Calculated properties

Compound  Space group  Case  Functional  DOS within ~0.4 eV of E$_{F}$ [states/eV per atom]
BaPtSn  P-6m2, No. 187  -  LAK  0.806
W2Mo2Si7Ge  I4mm  at 4.5 GPa  optPBE-vdW  0.145